Simulation summary

Compound; Case; Theory; Energy relative to the unstrained cell [meV/atom]; Uniaxial stress, positive in tension [GPa]
magnesium metasilicate ilmenite; -1.5% uniaxial strain along [1-100]; PET-MAD-S 1.6 (machine-learned potential); 2.428; -5.967